MgCd3Hg4Se8 [C2] / PBEsol / calculated energy band gap: 0.97 eV
NiCuS4, Cl substitutional on S (Cl_S) (site 2 of 2) in a sheet, 1 in 24 / r2SCAN / unit-cell parameter a: 5.268 Å / b: 10.48 Å / separation of the outermost nuclei along the surface normal: 2.522 Å / mean dopant–neighbour distance over the 3 closest atoms: 2.517 Å / per-atom area change ΔA/A0: -0.327 %
MgIn2Se4 [I-4], Ge substituting for In (site 1 of 2), 1 in 10 / r2SCAN / total spin magnetic moment of the cell: 1 μB / largest on-site spin moment: 0.159 μB
enargite-type Cu3PSe4, Hg substitutional on Cu (Hg_Cu) (site 1 of 2), 1 in 12 / LDA / calculated HOMO-LUMO energy gap ΔEHL: 0.000 eV
HgSnBi2 [Fm-3m], Al substitutional on Sn (Al_Sn), 1 in 8 / r2SCAN+SOC / electronic density of states near the Fermi level (within about 0.4 eV): 0.593 states/eV per atom
(100)-oriented Cs4Cl3Br surface [I4/mmm], 7.0 Å film / PBEsol / valence band maximum below the vacuum level: 5.56 eV
BiSbSSe2 [P2/m] / MS1 (remark: doubtful: the gap is so narrow that the bands may be inverted) / average electron effective mass: 0.14 m_e
HfMoN2 [P-6m2], neutral interstitial Hf (Hf_i), 32-atom cell / PBEsol / electronic density of states near the Fermi level (within about 0.4 eV): 0.391 states/eV per atom
WMoRu6 [P-3m1] / PET-OMAD-S (machine-learned potential) / formation energy from the elements: -0.08 eV atom⁻¹
SnB2TiO6 [R-3], V substituting for Ti, 1 in 4 / HSE06 / calculated HOMO-LUMO energy gap ΔEHL: 1.900 eV / total spin magnetic moment of the cell: 1 μB / largest on-site spin moment: 1.003 μB
(110)-oriented Al2PSb surface [I-42d], 4.1 Å film / HSE06 / valence band maximum below the vacuum level: 6.01 eV
Cr2Hf2C3 [R3m], neutral vacant Hf site (Va_Hf) (3-fold site), 28-atom cell, from the pure elements / PBEsol (remark: doubtful) / energy of formation: 5.17 eV
La2Ag4InGa3 [P-4m2], Sn substitutional on In (Sn_In), 1 in 4 / r2SCAN+SOC / electronic density of states near the Fermi level (within about 0.4 eV): 0.543 states/eV per atom
WSi2C3 [P3m1], neutral H interstitial, 24-atom cell, from the pure elements / SevenNet-l3i5 (machine-learned potential) / energy of formation: 0.58 eV
Rb2Mn3O4 [P-1], Zn substitutional on Mn (Zn_Mn) (site 2 of 2), 1 in 12 / PBEsol (remark: not the ground state; doubtful: the moment doesn't fit the electron count, so bands are partly filled on this k-mesh) / calculated HOMO-LUMO energy gap ΔEHL: 0.000 eV
L12 PtCu3, neutral vacant Cu site (Va_Cu), 32-atom cell, Cu-rich / PBEsol / energy of formation: 1.51 eV
SnGeSSe [Pmmn], (100) surface, 9.9 Å film / PBEsol / specific surface energy: 0.46 J m-2
VRh3 [Pm-3m] / r2SCAN+SOC / electronic density of states near the Fermi level (within about 0.4 eV): 0.672 states/eV per atom
Sc2Bi3SbTe9 [P1], neutral Sb-on-Bi antisite (Sb_Bi) (site 3 of 3), 30-atom cell, from the pure elements / r2SCAN+D3(BJ)-ATM / energy of formation: 0.30 eV
La5Sn2O12 [C2/m] / HSE06 / electronic density of states near the Fermi level (within about 0.4 eV): 0.742 states/eV per atom
(100)-oriented InGaNSb surface [Pmn21], 7.6 Å film / PBEsol / valence band maximum below the vacuum level: 4.93 eV
TaZn2Ga4 [I4/mmm], Tl substitutional on Ga (Tl_Ga), 1 in 16 / r2SCAN / electronic density of states near the Fermi level (within about 0.4 eV): 0.341 states/eV per atom
(110)-oriented half-Heusler TiNiSb surface, 10.4 Å film / HISS (remark: doubtful: it includes the strain energy of another functional's geometry) / specific surface energy: 1.26 J m-2
SrIn2I4 [C2/m], Se substitutional on I (Se_I) (3-fold site), 1 in 20 / LDA (remark: doubtful) / total spin magnetic moment of the cell: 0.038 μB / largest on-site spin moment: 0.004 μB
TiIrSi [Pnma], Li substitutional on Ti (Li_Ti), 1 in 8 / HSE06 / electronic density of states near the Fermi level (within about 0.4 eV): 0.298 states/eV per atom
Pt2CuAl [P4/mmm] / r2SCAN / V/N: 13.8 Å3/atom
(110)-oriented RbCl2F surface [P4/mmm], 11.2 Å film / HSE06 / calculated energy band gap: 4.24 eV
Ta2Cr2O11 [R-3m], two-dimensional structure, 2 layers / r2SCAN+rVV10 / average electron effective mass: 0.81 m_e
(10-10)-oriented NbCrP surface [P-62m], 11.0 Å film / PBEsol / calculated energy band gap: 0.00 eV
AgCu2I4 [I-4], neutral Ag-on-Cu antisite (Ag_Cu) (site 1 of 2), 35-atom cell / vdW-DF2 / electronic density of states near the Fermi level (within about 0.4 eV): 0.742 states/eV per atom
Sr2Rh4AgSb3 [P-4m2], Au substitutional on Rh (Au_Rh) (site 1 of 3), 1 in 16 / optB88-vdW / electronic density of states near the Fermi level (within about 0.4 eV): 0.692 states/eV per atom
NbSe2 [P-6m2], Sr substitutional on Nb (Sr_Nb) (site 1 of 3), 1 in 12 / HSE12s / electronic density of states near the Fermi level (within about 0.4 eV): 0.564 states/eV per atom